Computed values

Task: estimate the r2SCAN result for Cd₂ZnO₂Cl₂ [C2/m] (remark: doubtful).
Answer: hole mass (harmonic mean over directions) 2.125 m_e